Simulation summary

In experiments on Si3Ti5 (P63/mcm), a = 7.47, c = 5.16 Å (D8_8, Mn5Si3 type). hexagonal Si3Ti5 was studied in B3LYP, where its lattice constant a equals 7.470 Å and its lattice constant c equals 5.151 Å. Measurements on O4SrW (I41/a) find a refractive index of 1.8618 (at 589 nm, in the basal plane). scheelite O4SrW was studied in PBE+D3 (remark: of the electrons alone, at long wavelengths), where its refractive index equals 1.88 and its birefringence equals 0.0119. Experimentally, LuRh2 (Fd-3m) has a = 7.412 Å (C15 Cu2Mg type). LuRh2 Laves phase was studied in r²SCAN+D4, where its lattice constant a equals 7.393 Å. Measurements on V3Ge (Pm-3n) find a formation enthalpy of -141.2 kJ/mol (cubic, 298 K). Within BLYP, A15 V3Ge (Pm-3n) is found to have an energy of formation of -0.20 eV per atom.